Computed values

[PBEsol+D3(BJ)] ordered Cd0.5Zn0.5Cl2, freestanding sheet: mean in-plane stiffness (2D Young's modulus) = 36.62 N/m
[DFT (PBE)] WSSe, freestanding sheet: mean in-plane stiffness (2D Young's modulus) = 84.14 N/m
[DFT-LDA] InGaTe2, sheet: mean in-plane stiffness (2D Young's modulus) = 52.68 N/m
[DFT (r2SCAN)] TiSeTe, freestanding sheet: mean in-plane stiffness (2D Young's modulus) = 61.17 N/m
[DFT (PBEsol)] BAs, sheet: mean in-plane stiffness (2D Young's modulus) = 118.5 N/m
[revPBE] tungsten(IV) sulfide, freestanding sheet: mean in-plane stiffness (2D Young's modulus) = 134.8 N/m
[PET-OMat-S (machine-learned potential)] TlGaSSe, freestanding sheet: mean in-plane stiffness (2D Young's modulus) = 43.22 N/m
[PET-OMAD-S (machine-learned potential)] calcium diiodide, freestanding sheet: mean in-plane stiffness (2D Young's modulus) = 15.13 N/m
[RPBE+D3] AlBP2, sheet: mean in-plane stiffness (2D Young's modulus) = 82.13 N/m
[DFT (PBEsol)] BaSnO2, freestanding sheet: mean in-plane stiffness (2D Young's modulus) = 31.35 N/m
[SevenNet-l3i5 (machine-learned potential)] Ba5SnO6, freestanding sheet: mean in-plane stiffness (2D Young's modulus) = 19.83 N/m
[DFT-LDA] Sn2GeSe6, freestanding sheet: mean in-plane stiffness (2D Young's modulus) = 71.65 N/m